When Ru₂Ca₃ in #213 is calculated with DFT (LDA) (remark: doubtful: it includes the strain energy of another functional's geometry), the formation energy is 0.3 eV/atom.
When SnLi₂Sc₂ in #127 is calculated with PET-OMat-S (machine-learned potential), the shear modulus (Hill average) is 16.74 GPa, the Young's modulus (Hill average) is 44.84 GPa, the elastic constant C11 is 62.50 GPa, the elastic constant C12 is 48.01 GPa, the elastic constant C13 is 33.83 GPa and the elastic constant C33 is 63.67 GPa.
We ran DFT (r2SCAN) on Sn₂Ge₂TeO in #99 and found that its volume is 22 Å³/atom.
We ran PBEsol+D3(BJ) on a 2D slab of GaInSSe and found that its mean electron effective mass is 0.20 m_e.
We ran DFT (PBEsol) on Zr4HfO10 in R-3m (+1% biaxial strain in the (0001) plane) and found that its mean electron effective mass is 0.83 m_e.
We ran DFT (r2SCAN) on Mo₃WN₂ in #12 and found that its density of states within about 0.4 eV of the Fermi level is 0.542 states/eV per atom.
When Ga₃Co₂Ir in #123 is calculated with DFT (r2SCAN), the density of states within about 0.2 eV of the Fermi level is 0.342 states/eV per atom, the spin polarisation near the Fermi level is 23.40 % and the largest spin moment on one atom is 0.783 μB.
We ran DFT (PBE) on ScGaLa₂O₆ in #123 and found that its volume is 13 Å³/atom.
We ran DFT (PBEsol) on Ga₂InSc₃N₆ in #156 (-3.6% biaxial strain in the (0001) plane) and found that its volume is 10 Å³/atom.
We ran optB86b-vdW on Ti₂VHfO₈ in #35 (-1% biaxial strain in the (100) plane) (remark: doubtful: the average over energy may be far from the value at the Fermi level itself, and can even change the other way) and found that its density of states within about 0.4 eV of the Fermi level is 0.282 states/eV per atom.
We ran PW91 on Ti₂ZnCdO₆ in #146 and found that its mean electron effective mass is 2.83 m_e.
When FeRhAsBi in #156 is calculated with DFT (PBE) (remark: not the ground state), the density of states within about 0.2 eV of the Fermi level is 1.118 states/eV per atom, the mean Fermi velocity is 2.945 10⁵ m/s, the spin polarisation near the Fermi level is -43.04 % and the largest spin moment on one atom is 1.964 μB.